Calculated properties

Compound & Symmetry & System & Method & Remark & Result \\
\hline
bare (111) face of copper & - & RuO4 adsorbed on a full inhibitor layer of benzenethiol (bound by PhSH → C6H5S* + ½ H2; 5.4 per nm²), less one molecule per cell,, surface cell area 1.48 nm² & transition-state theory on rev-vdW-DF2//r2SCAN+rVV10 & not checked against measurements; it binds more strongly between the inhibitors; the adsorbed precursor is ionized, so this holds only at about one per cell; with estimated vibrations & Arrhenius activation energy of molecular desorption (250 °C) 0.59 eV; log10 of the rate constant of molecular desorption in s⁻¹ (150 °C) 8.4; log10 of the rate constant of molecular desorption in s⁻¹ (250 °C) 9.8; log10 of the rate constant of molecular desorption in s⁻¹ (350 °C) 10.6 \\
Pd$_{2}$Si (palladium silicide) & P-62m, hexagonal & freestanding (0001) thin film (t = 0.19 nm), 1 atomic layer, both faces Pd/Si-terminated and cut 1.75 Å above the next Pd/Si layer, 300 K, current along [11-20] & PBEsol on rescaled r2SCAN geometries & not checked against measurements & ballistic conductance per width (Fermi level shifted by -0.2 eV) 2.76 G₀/nm; ballistic conductance per width (Fermi level shifted by -0.1 eV) 2.81 G₀/nm; ballistic conductance per width (Fermi level shifted by +0.1 eV) 3.41 G₀/nm; ballistic conductance per width (Fermi level shifted by +0.2 eV) 3.93 G₀/nm \\
pair of neutral K and Sr atoms in vacuum & - & lowest-energy state found, with respect to the isolated atoms & scalar-relativistic ωB97M-V & not checked against measurements & interaction energy (2 Å apart) 6.713 eV; interaction energy (2.2 Å apart) 4.201 eV; interaction energy (2.4 Å apart) 2.849 eV; interaction energy (2.6 Å apart) 2.065 eV; interaction energy (2.8 Å apart) 1.453 eV; interaction energy (3 Å apart) 0.945 eV \\
the reaction H2O* + I* → HI* + OH* on Co/Si-terminated CoSi(100) & - & - & r2SCAN+rVV10//rev-vdW-DF2 & not checked against measurements; the energy of spin polarization is rev-vdW-DF2's; the slab's lower magnetic state isn't used & reaction energy (each species adsorbed separately) 0.70 eV \\
monoclinic hafnia & P2$_{1}$/c, monoclinic & interstitial Rh (Rh$_{i}$), net magnetization 0 μB (q = +1), 1 μB (q = 0) & HSE06 & one charge is never the lowest (negative U); a lower electronic state was found; such barriers missed their lab check, and real ones can be far lower & classical capture barrier from the configuration-coordinate curves (electron capture at charge +1) 0.01 eV; Marcus capture barrier (electron capture at charge +1) 0.02 eV \\
loss of one H atom from adsorbed CH$_{3}$N(CH)CH$_{3}$ to the Al/Ni-terminated NiAl(110) surface, leaving CH$_{3}$N(C)CH$_{3}$* and H* & - & - & RPBE//rev-vdW-DF2 & - & activation barrier from the adsorbed reactant 0.58 eV \\
unsupported 8-cation-layer ZrO$_{2}$ (100) slab cleaved from the antipolar Pbca phase & - & 10.1 x 5.3 x 5.1 Å reference cell for hkl, uncovered surfaces & r2SCAN+rVV10 & not checked against measurements & mean bond length in cation layer 1 (counted from the surface, mean of both faces) 2.088 Å; mean bond length in cation layer 2 (counted from the surface, mean of both faces) 2.147 Å; mean bond length in cation layer 3 (counted from the surface, mean of both faces) 2.154 Å; mean bond length in cation layer 4 (counted from the surface, mean of both faces) 2.151 Å \\
amorphous indium-zinc oxide (1:5 In:Zn) & - & O atom (bonded to 1 In and 3 Zn; 3.26 Å from the defect) at an O vacancy (charge 0; the missing O was bonded to 1 In and 4 Zn; nearest metals Zn at 1.7 Å, Zn at 1.7 Å, In at 2.3 Å, Zn at 2.3 Å and Zn at 2.4 Å) & HSE06 on r2SCAN geometries & such values missed their lab check; a learned potential made the glass; it may ionize in a larger cell & quadrupole coupling C_Q of ¹⁷O 2.28 MHz \\
pair of neutral Kr and Sn atoms in vacuum & - & b = 0 trajectory on the lowest electronic state found, as a function of relative translational energy & scalar-relativistic Hartree-Fock & not checked against measurements & distance of closest approach (at 1 eV) 2.569 Å; distance of closest approach (at 3 eV) 2.223 Å; distance of closest approach (at 10 eV) 1.860 Å; distance of closest approach (at 30 eV) 1.542 Å; distance of closest approach (at 100 eV) 1.202 Å; distance of closest approach (at 300 eV) 0.932 Å \\
clean β-Si$_{3}$N$_{4}$(0001) slab & - & band of the scissor of CH2 bonded to C and N (mixed with the antisymmetric deformation of CH3 bonded to C; the higher in wavenumber of 2 such; one mode per cell) at the reacting site after the step Hf(NEtMe)4 → Hf(NEtMe)3* + NEtMe*, 1.5 nm² surface cell & r2SCAN+rVV10 & such values missed their lab check in r2SCAN+rVV10; the product may have lower forms & harmonic wavenumber 1481 cm-1 \\
gaseous Al(OEt)3 & - & name: triethoxoaluminium & ωB97M-V//ωB97X-D3(BJ) & - & Al 3p share of the extra electron's orbital in the relaxed anion 38 %; Al 3s share of the extra electron's orbital in the relaxed anion 30 %; O 2p share of the extra electron's orbital in the relaxed anion 13 %; share of the extra electron's orbital in the relaxed anion that lies outside the free atoms' occupied shells 12 %; root-mean-square radius of the extra electron's orbital in the relaxed anion 2.2 Å \\
amorphous TiO2 with 4.1 OH per nm² & - & reaction O-H* + HfCl4 → O-HfCl3* + HCl at a full inhibitor layer of butanethiol (bound by BuSH + OH* → C4H9S* + H2O; 2.7 per nm²), 1.46 nm² cell & optB88-vdW//r2SCAN+rVV10 & not checked against measurements; an unconfirmed saddle; one patch of a glass that a learned potential made & transition-state energy (relative to the separated reactants) -0.99 eV; activation barrier (from the adsorbed state) 0.90 eV; shift of the transition-state energy by the inhibitor (inhibited less uninhibited surface, each at its best site) 0.39 eV \\